Calculated properties

Calculations on a pair made of a Mg atom occupying a B lattice site and a Si atom occupying a B lattice site in h-boron nitride (P6<sub>3</sub>/mmc) (at the measured lattice, charge +1, spin 1/2, about C1 symmetry, nucleus: B with 3 N at 1.44 to 1.45 Å, 1.44 Å from the atom with the most spin) with hybrid DFT (HSE06) (remark: in a test radical the isotropic part was over 25% off the all-electron value) yield a ¹¹B Fermi contact term A<sub>iso</sub> of -15.9 MHz and an axial part b of the boron-11 hyperfine tensor (where A∥ = a + 2b) of 5.07 MHz.